Simulation summary

- orthorhombic scandium aluminum selenide (ScAlSe₃) (No. 36): r2SCAN+D3(BJ) average electron effective mass 0.63 m0
- BaCu2Al, (10-10) film, about 7 Å thick (on the ordered crystal's own axes), with Co for the outermost Cu: HSE12s (remark: doubtful: the run may have ended in a false, metastable or unconverged electronic or spin state) work function 3.15 eV
- monoclinic GeSeTe (No. 12), 2D sheet, 1 monolayer: r2SCAN+D3(BJ) nearest-neighbor distance averaged over all atoms 2.474 angstrom, z_max − z_min of the atomic positions 5.704 angstrom, cell length a 3.570 angstrom, b 6.497 angstrom
- rhombohedral lanthanum iron silicide (LaFe₂Si) (No. 166): r2SCAN+rVV10 volume 18.6 Å³ per atom
- tetragonal strontium rhodium copper antimonide (Sr₂Rh₄CuSb₃) (No. 115), neutral strontium vacancy defect, 30-site supercell: DFT-r2SCAN mean density of states in a window of roughly ±0.4 eV centred on E_F 0.623 states/eV per atom
- orthorhombic Ti₂ZrSiO₈(010) surface (No. 65), film 9.7 angstroms in thickness: rigid-ion Morse (force field) γ_surf 1.81 J/m2
- tetragonal intermetallic CrNi₅Zn₄(110) surface (No. 123), film 5.5 angstroms in thickness: DFT-HSE06 (remark: doubtful: it includes the strain energy of another functional's geometry) γ_surf 1.09 J/m2
- MgSc2Hf (R-3m): DFT-r2SCAN cell length a 3.230 angstrom, unit cell dimension c 31.48 angstrom, volumetric mass density 5.126 g/cc, nearest-neighbor distance averaged over all atoms 3.168 angstrom, shortest interatomic distance d_min 3.148 angstrom
- WMo2VTe8 (P-6m2), neutral Mo interstitial, 36-atom cell, from the pure elements: DFT-r2SCAN (remark: doubtful: it includes the strain energy of another functional's geometry) formation energy 1.70 eV
- trigonal intermetallic ZrTa₃W₈ (No. 156): DFT-PBEsol E_f 0.05 eV/atom
- tetragonal intermetallic Nb₈Ir(100) surface (No. 139), film 4.8 angstroms in thickness: MS1 (remark: doubtful: it includes the strain energy of another functional's geometry) γ_surf 2.78 J/m2
- orthorhombic ZnGeO₃(001) surface (No. 62), film 5.0 angstroms in thickness: DFT (LDA) (remark: doubtful: it includes the strain energy of another functional's geometry) γ_surf 1.63 J/m2
- rhombohedral Pb₃MgS₂Se₂ (No. 160), substitutional antimony on the lead site (next to 6 S), 1 out of 12: optB88-vdW (remark: doubtful: it includes the strain energy of another functional's geometry) substitution energy E_sub 1.68 eV
- Ba3NiRu2Ir3As6 (F222): DFT-r2SCAN calculated electronic band gap 0.00 eV
- rhombohedral intermetallic TaMo₆(0001) surface (No. 166), film 12.7 angstroms in thickness: vdW-DF2 work function 4.43 eV
- cubic cesium vanadium fluoride (Cs₂VF₆) (No. 225), substitutional iron on the vanadium site, 1 out of 4: BEEF-vdW total magnetization of the cell 7 μ_B, largest atomic spin magnetic moment 4.133 μ_B